Simulation summary

Formula & Case & Method & Remark & Core-level I 3d5/2 binding-energy shift (relative to I bonded to Si in gaseous SiH2I2) [eV] \\
\hline
fluorinated wurtzite ZnO(10-10) with 11.9 F per nm² & I atom (in H2ISi; bonded to Si) of reacted SiH2I2 (split into FH2ISi (with F from the slab, with no bond to the surface) and I (on Zn)), surface concentration Γ = 0.75 nm⁻² & PBEsol ΔSCF on r2SCAN+rVV10 geometries & not checked against measurements; the surface is metastable, as it has a lower form; other products may be lower & -0.38 \\